First-principles data

Ge3PbSTe3 (space group #8) by HSE06 => calculated VBM–CBM gap 0.69 eV
NaNb2O7Sc (space group #5) by r2SCAN => cell volume per atom 14.6 Å³/atom
Ag3Ga2Zn3 (space group #12), (010) face, 6.8 Å film by HSE06 => density of electronic states g(E) within roughly 0.2 eV on either side of the Fermi level 0.223 states/eV per atom
Cu4PdPt5 (space group #10) by HSE06 => enthalpy of formation -0.11 eV atom⁻¹